DFT results

| crystal | system | method | remark | thermochemical threshold energy at 0 K [eV] |
|---|---|---|---|---|
| gas-phase dissociative attachment (e + HfCl4(PH3) → PH3 + HfCl4⁻) | - | ωB97M-V//ωB97X-D3(BJ) | not checked against measurements | -0.80 |
| the gas-phase ion-pair formation e⁻ + InH3(AsH3) → InH2(AsH3)⁺ + H⁻ + e⁻ | - | CCSD(T)//ωB97X-D3(BJ) | not checked against measurements | 8.26 |
| gas-phase DEA pathway from SiOCl(OH) to the fragment anion OH⁻ and its neutral counterpart SiOCl | - | ωB97M-V//ωB97X-D3(BJ) | not checked against measurements | 3.54 |
| gas-phase dissociative ionization e⁻ + IrCp(CO)(CNMe) → IrCp(CO) + CNMe⁺ + 2 e⁻ | CNMe: methyl isocyanide | B2GP-PLYP-D3(BJ)//ωB97X-D3(BJ) | not checked against measurements; a ground state's spin is unsure | 14.57 |
| gas-phase dissociative ionization e⁻ + nPrCHO → CH3CH2CHCHO⁺ (rearranged) + H + 2 e⁻ | parent molecule: butanal | B2GP-PLYP-D3(BJ)//ωB97X-D3(BJ) | this method's mean absolute error is over its lab check's limit | 10.53 |
| the gas-phase dissociative ionization e⁻ + Rh(EtCp)(C2H4)2 → Rh(EtCp)(C2H4)⁺ + C2H4 + 2 e⁻ | - | r2SCAN-D4//ωB97X-D3(BJ) | not checked against measurements | 8.19 |
| the gas-phase dissociative ionization e⁻ + TaF5(CO) → TaF5⁺ + CO + 2 e⁻ | - | r2SCAN-D4//ωB97X-D3(BJ) | not checked against measurements | 13.73 |
| the gas-phase dissociative ionization e⁻ + i-C3F7CN → CF3CFCN + CF3⁺ + 2 e⁻ | parent molecule: heptafluoroisobutyronitrile | ωB97M-V//ωB97X-D3(BJ) | - | 12.39 |
| the gas-phase ion-pair formation e⁻ + YCl3(AsH3) → YCl3⁻ + AsH3⁺ + e⁻ | - | B2GP-PLYP-D3(BJ)//ωB97X-D3(BJ) | not checked against measurements | 9.00 |
| gas-phase dissociative electron attachment e⁻ + Te(tBu)F → TeF + tBu⁻ | - | B2GP-PLYP-D3(BJ)//ωB97X-D3(BJ) | not checked against measurements | 2.26 |
| gas-phase dissociative electron attachment e⁻ + isoprene → CH2CHCCH2⁻ + CH3 | parent molecule: 2-methyl-1,3-butadiene | B2GP-PLYP-D3(BJ)//ωB97X-D3(BJ) | not checked against measurements | 3.11 |
| the gas-phase dissociative ionization e⁻ + TaMe2 → TaMe + CH3⁺ + 2 e⁻ | - | B2GP-PLYP-D3(BJ)//ωB97X-D3(BJ) | not checked against measurements; spin-contaminated | 12.79 |
| gas-phase DEA reaction ZrClBr + e⁻ → ZrBr + Cl⁻ | - | CCSD(T)//ωB97X-D3(BJ) | not checked against measurements; a ground state's spin is unsure | 1.92 |
| electron-induced heterolytic cleavage BFCl → BCl⁺ + F⁻ in the gas phase | - | CCSD(T)//ωB97X-D3(BJ) | not checked against measurements | 11.90 |
| gas-phase DEA reaction FeH2 + e⁻ → FeH + H⁻ | - | r2SCAN-D4//ωB97X-D3(BJ) | not checked against measurements | 1.97 |
| the gas-phase ion-pair formation e⁻ + SiMe2(NEtMe) → SiMe(NEtMe)⁺ + CH3⁻ + e⁻ | - | r2SCAN-D4//ωB97X-D3(BJ) | not checked against measurements | 9.41 |
| electron-induced heterolytic dissociation MoBr(CO)2 → MoBr(CO)⁻ + CO⁺ in the gas phase | - | PBE0-D3(BJ)//ωB97X-D3(BJ) | not checked against measurements; a ground state's spin is unsure | 13.89 |
| dissociative attachment process e + CHCl2I → Cl + CHClI⁻ in the gas phase | - | PBE0-D3(BJ)//ωB97X-D3(BJ) | not checked against measurements | 1.56 |
| the gas-phase dissociative electron attachment e⁻ + GaEtCl2 → GaEtCl⁻ + Cl | - | CCSD(T)//ωB97X-D3(BJ) | not checked against measurements | 2.48 |
| dissociative attachment process e + IrF2Cl → F + IrFCl⁻ in the gas phase | - | ωB97M-V//ωB97X-D3(BJ) | not checked against measurements | 0.49 |
| gas-phase dissociative ionization e⁻ + Mo(MeCp)(CO)2(NO) → Mo(MeCp)(CO)2 + NO⁺ + 2 e⁻ | - | B2GP-PLYP-D3(BJ)//ωB97X-D3(BJ) | not checked against measurements | 13.35 |
| the gas-phase dissociative electron attachment e⁻ + SnBr3I → SnBr2I⁻ + Br | - | ωB97M-V//ωB97X-D3(BJ) | not checked against measurements | -1.12 |
| gas-phase DI channel e⁻ + ZrCl3I → 2e⁻ + ZrCl3⁺ + I | - | CCSD(T)//ωB97X-D3(BJ) | not checked against measurements | 11.25 |
| gas-phase DI channel e⁻ + WOF → 2e⁻ + WO⁺ + F | - | PBE0-D3(BJ)//ωB97X-D3(BJ) | not checked against measurements | 13.72 |